DFT results

Q: What does LAK ΔSCF on r²SCAN geometries give for an O atom (of a hydroxyl; neighbours Ga at 1.85 Å (which has 4 O), Ga at 2.01 Å (6 O); H at 1.006 Å; 1.01 Å from the defect) at interstitial H (charge -1; as a hydroxyl; nearest metals Ga at 2.2 Å, Ga at 2.5 Å, Ga at 2.7 Å, Zn at 2.8 Å and In at 3.0 Å) in glassy InGaZnO$_{4}$ (remark: a learned potential made the glass; metals trap two of the electrons, and in HSE06 such forms are almost never as stable as charge +1; includes a lasting rearrangement of the glass; without the cell's charged background, about 0.2 eV higher per unit of positive charge)?
A: The ΔBE(O 1s) relative to the O mean in the defect-free film is 0.31 eV.